r2SCAN on r2SCAN+rVV10 geometries run on α-quartz SiO2(10-10) with 7.6 vicinal silanols per nm², surface Si atom (bonded to 4 O; 1.3 Å below the surface's top heavy atom; one of 10 alike) finished: Q_Bader of Si (ground state) = 3.22 e, Si Bader charge (core-hole state, incl. hole charge) = 3.49 e, full span of initial-state Si 2p3/2 XPS shifts within the set of like atoms (highest − lowest) = 0.21 eV
r2SCAN on r2SCAN+rVV10 geometries run on Si(100)-(2×1), with one H on each dimer atom, surface Si atom (bonded to 3 Si, and to C of the adsorbate; level with the adsorbate-free surface's top heavy atom) beside reacted CH2 (turned into CH3 (with H from the slab, on Si)), coverage 0.85 per nm² (remark: other products may be lower) finished: Q_Bader of Si (ground state) = 0.78 e, Si Bader charge (core-hole state, incl. hole charge) = -0.68 e
DFT-r2SCAN run on beta-Si3N4 in P63/m, No. 176, C incorporated on the Si sublattice complexed with C incorporated on the N sublattice, charge -3, on the N site with 3 Si at 1.73 to 1.74 Å finished: q_Bader(Si) for one atom 3.6 Å from the defect center = 3.06 e, q_Bader(Si) for one atom 3.7 Å from the defect center = 3.07 e, q_Bader(N) for one atom 3.7 Å from the defect center = -2.32 e, q_Bader(N) for one atom 4.4 Å from the defect center = -2.26 e
DFT-r2SCAN run on 4H-SiC in P63mc, No. 186, F interstitial complexed with the F interstitial, 4H polytype, charge 0, atom: Si with 2 F at 1.67 to 1.86 Å and 3 C at 1.86 to 1.91 Å, 1.7 Å from the defect finished: QTAIM atomic charge of Si in the ground state = 2.85 e, defect-induced change in the Bader charge on silicon = 0.12 e
r2SCAN on r2SCAN+rVV10 geometries run on bare NiSi (010) substrate (Pnma axes, b < a, c), surface Si atom (bonded to 4 Ni, and to O and Ru of the adsorbate; 0.2 Å above the adsorbate-free surface's top heavy atom) beside reacted RuO4 (split into O3Ru (on Ni and Si) and O (on Si)), coverage 0.89 per nm² (remark: the thin slab distorts; the surface is metastable, as it has a lower form; other products may be lower) finished: Q_Bader of Si (ground state) = 1.43 e, Si Bader charge (core-hole state, incl. hole charge) = 0.80 e